First-principles data

The Al–Hf complex (Al_La–Hf_La) in A-type lanthanum oxide (charge -1, atom: Al with 4 O at 1.77 to 1.84 Å, 1 Hf at 3.14 Å and 2 La at 3.23 Å, part of the defect) was studied in PBEsol ΔSCF on r²SCAN geometries (remark: such values missed their lab check, which had only other elements), where its Al 2p core-level binding energy shift relative to substitutional Al on the La site in charge state 0 equals -0.22 eV.